Computed values

## Q³ α-cristobalite SiO2(101) surface (4.9 SiOH nm⁻²), band of the rock of CH3 bonded to Si (the highest in wavenumber of 3 such; 3 modes per cell) at the reacting site before the step O-SiMe3* + MoO2Cl2 → O-MoO2Cl* + SiMe3Cl (earlier: SiMe3(NMe2) binds at O-H and loses NMe2 as HNMe2), slab model with a cell area of 1.6 nm²
r2SCAN+rVV10 results
remark: such values missed their lab check in r2SCAN+rVV10
harmonic wavenumber of the lowest mode in the band: 852 cm-1
harmonic wave number of the uppermost mode in the band: 875 cm-1
harmonic IR band position for out-of-plane polarization: 875 cm-1
harmonic vibrational wavenumber for polarisation in the surface plane: 855 cm-1